First-principles data

When BiAlPAs (Cc, monoclinic) is calculated with GGA-PBEsol, the mean Bi-site bond distance (CN = 4) is 2.813 Å. When Sc2InBiO6 (Cm, monoclinic) is calculated with GGA-PBEsol, the mean Bi-site bond distance (CN = 4) is 2.331 Å.